Computed values

At the PBE+D3(BJ) level, Zn2As2O7 [C2/m] (+2.4% biaxial strain in the (010) plane) shows a direction-averaged hole mass m_h (harmonic mean) of 1.661 m0.
At the GGA-PBE level, SiO2 [Fddd] (+1% uniaxial strain along [100], other dimensions held) shows a direction-averaged hole mass m_h (harmonic mean) of 2.323 m0, a ΔE vs. the undeformed cell of 0.723 meV atom⁻¹ and an applied uniaxial stress (σ > 0 for tension) of 1.662 GPa.
According to GGA-PBEsol, Ga7P6As [Cm] has an aggregate compressional wave velocity V_P of 5.904 km/s, a transverse elastic wave velocity in the polycrystal of 3.447 km/s and a Θ_D (elastic) of 416.3 K.
According to PET-OMAD-S (machine-learned potential), HfZrO4 [Pmmn] (+3% [010] uniaxial strain) has a ΔE vs. the undeformed cell of 7.222 meV atom⁻¹ and an applied uniaxial stress (σ > 0 for tension) of 7.078 GPa.
At the MACE-MPA-0 (machine-learned potential) level, Al2PAs [R3m] shows a bulk modulus B of 91 GPa.
At the PET-MAD-S 1.6 (machine-learned potential) level, CdZn6Se3Te4 [R3m] ((0001)-plane biaxial strain: +2%) shows a ΔE vs. the undeformed cell of 6.482 meV atom⁻¹ and a mean in-plane normal stress in the tension-positive convention of 1.882 GPa.
At the PET-OMat-S (machine-learned potential) level, Ge3Sn2SiN8 [Pm] (+2% [100] uniaxial strain) shows a ΔE vs. the undeformed cell of 2.560 meV atom⁻¹ and an applied uniaxial stress (σ > 0 for tension) of 3.085 GPa.
At the GGA-PBEsol level, Nb3S4 [P6_3/m] shows a DOS within ~0.4 eV of E_F of 0.413 states/eV per atom, a G_H of 55.03 GPa, a VRH Young's modulus of 140.2 GPa, a C11 of 155.9 GPa, a C12 of 49.85 GPa and a C13 of 89.06 GPa.
At the GGA-PBEsol level, Ga2AlAs3 [Cm] (50% unlike-species pairs, Cm ordering) (remark: doubtful: it includes the strain energy of another functional's geometry) shows an E_f of -0.35 eV atom⁻¹.
At the GGA-PBE level, Cd2PtZn [P4/mmm] shows a calculated E_g of 0.00 eV.
At the GGA-PBEsol level, rocksalt InN [Fm-3m] (at the lattice parameters of ScN) shows a G_H of 145.1 GPa, a VRH Young's modulus of 374.8 GPa, a C11 of 508.8 GPa, a C12 of 196.3 GPa and a C44 of 138.0 GPa.
At the LDA level, GeSiCSn [R3m] (-1% [0001] uniaxial strain) shows a DOS within ~0.2 eV of E_F of 0.027 states/eV per atom, a ΔE vs. the undeformed cell of 1.291 meV atom⁻¹ and an applied uniaxial stress (σ > 0 for tension) of -2.379 GPa.
At the LDA level, a sheet of In3GaSe3S (strained +0.75% along both in-plane axes) shows an ionization potential of 6.14 eV.
According to PW91, TaCrN2 [P-3m1] has a calculated E_g of 0.00 eV.
According to LDA, Ni2AsCl [P4mm] has a DOS within ~0.2 eV of E_F of 0.801 states/eV per atom and a ⟨v_F⟩ of 2.465 10⁵ m/s.
According to LDA, TiW2HfSi4 [Pmm2] has a DOS within ~0.2 eV of E_F of 0.400 states/eV per atom.